Calculated properties

crystal	space group	theory	Stokes shift of the Ce³⁺ emission [eV]
Ba2Mg(BO3)2	R-3m	r2SCAN+U ΔSCF	0.75